{"formula": "lone Co atom adsorbed on Ir(111) with both in-plane lattice constants expanded by 1.5%", "xc": "transition-state theory on RPBE with r2SCAN+rVV10's prefactor", "remark": "not checked against measurements", "Γ_hop per path in the easiest direction at 25 °C [s⁻¹]": 1.2e+08, "Γ_hop per path in the easiest direction at 100 °C [s⁻¹]": 8.7e+08, "Γ_hop per path in the easiest direction at 250 °C [s⁻¹]": 8.6e+09, "Γ_hop per path in the easiest direction at 400 °C [s⁻¹]": 3e+10}
{"formula": "m-zirconia", "case": "missing O atom adjacent to a Ge atom occupying a Zr lattice site, charge -1, spin 1/2, on the O site with 3 Zr at a mean 2.09 Å, about C1 symmetry, nucleus: O with 3 Zr at 2.06 to 2.16 Å, 2.76 Å from the atom with the most spin", "xc": "PBEsol on HSE06 geometries", "isotropic part of the ¹⁷O hyperfine tensor [MHz]": -9.38, "uniaxial hyperfine constant b of the oxygen-17 nucleus (A∥ = a + 2b) [MHz]": -1.18, "oxygen-17 quadrupole coupling constant (QCC) [MHz]": -1.03, "spin density integrated over the atom's Voronoi cell [electrons]": 0.017}